With LAK on r2SCAN geometries, we obtain for a Zn atom (bonded to 4 O; 3.87 Å from the defect) at an O vacancy (charge +2; the missing O was bonded to 1 Ga and 3 Zn; nearest metals Zn at 2.1 Å, Zn at 2.3 Å, Zn at 2.5 Å, Ga at 3.1 Å and Zn at 3.3 Å) in non-crystalline Ga-Zn oxide of metal composition Ga:Zn = 1:2 (remark: such values missed their lab check; a learned potential made the glass; includes a lasting rearrangement of the glass) a ⁶⁷Zn NMR quadrupolar coupling parameter C_Q of 23.6 MHz.

Calculations on a Zn atom (bonded to 4 O; 3.96 Å from the defect) at an O vacancy (charge 0; the missing O was bonded to 4 Zn; nearest metals Zn at 1.7 Å, Zn at 1.7 Å, Zn at 1.8 Å, Zn at 2.4 Å and Zn at 3.2 Å) in non-crystalline In-Zn oxide of metal composition In:Zn = 1:5 with HSE06 on r2SCAN geometries (remark: such values missed their lab check; a learned potential made the glass) yield a ⁶⁷Zn NMR quadrupolar coupling parameter C_Q of 12.2 MHz.

Calculations on a Zn atom (bonded to 4 O; 2.75 Å from the defect) (the higher in coupling of 2 such) at interstitial H (charge +1; as a hydroxyl; nearest metals In at 2.5 Å, Zn at 2.6 Å, In at 2.6 Å, Zn at 2.7 Å and Zn at 2.8 Å) in amorphous In-Ga-Zn-O (In:Ga:Zn = 2:1:3) with HSE06 on r2SCAN geometries (remark: such values missed their lab check; a learned potential made the glass) yield a ⁶⁷Zn NMR quadrupolar coupling parameter C_Q of 19.3 MHz.

With LAK on r2SCAN geometries, we obtain for a Zn atom (neighbours O at 1.88, 1.89 and 1.94 Å; nearest metal Zn at 2.80 Å; 2.35 Å from the defect) at an O vacancy (charge +2; the missing O was bonded to 1 Ga and 3 Zn; nearest metals Zn at 1.8 Å, Zn at 2.1 Å, Zn at 2.3 Å, Ga at 2.5 Å and Zn at 3.2 Å) in amorphous Ga-Zn oxide (Ga:Zn = 1:5) (remark: such values missed their lab check; a learned potential made the glass) a ⁶⁷Zn NMR quadrupolar coupling parameter C_Q of 53.9 MHz and a quadrupolar asymmetry of 0.33.

With r2SCAN with semicore states, we obtain for a Zn atom (bonded to 4 O at 1.94 to 2.04 Å) in non-crystalline In-Zn oxide of metal composition In:Zn = 1:3 (defect-free, melt-quenched sample 5) (remark: such values missed their lab check; a learned potential made the glass; the sign means little, as η is near 1) a ⁶⁷Zn NMR quadrupolar coupling parameter C_Q of 13.1 MHz.

Calculations on a Zn atom (bonded to 5 O; 3.20 Å from the defect) at interstitial H (charge -1; as H on metal; nearest metals Zn at 1.7 Å, Zn at 1.8 Å, In at 2.9 Å, Zn at 3.0 Å and Zn at 3.2 Å) in non-crystalline In-Zn oxide of metal composition In:Zn = 1:2 with LAK on r2SCAN geometries (remark: such values missed their lab check; a learned potential made the glass; usually not the lowest form at this charge) yield a ⁶⁷Zn NMR quadrupolar coupling parameter C_Q of 19.8 MHz.